Compound & Symmetry & Case & Method & Remark & Result \\
\hline
TiIrO$_{4}$ & - & (100)-oriented film, about 10 Å thick ({110} on the underlying tetragonal axes), with Se for the outermost O & vdW-DF-C09 & - & calculated band gap 0.00 eV \\
monoclinic AlInGaPSb$_{2}$ & P2$_{1}$ & neutral Ga vacancy, 24-atom cell, from the pure elements & DFT-r2SCAN & doubtful & formation energy 2.62 eV \\